Calculated properties

formula; symmetry; system; theory; electronic density of states near the Fermi level (within about 0.4 eV) [states/eV per atom]
monoclinic Al₃As₃N₈; Pm, monoclinic; -; GGA-PBE; 0.044
trigonal Nb₃Si₃C₄Ge₂; P3m1, trigonal; under 20 GPa pressure; LAK; 0.348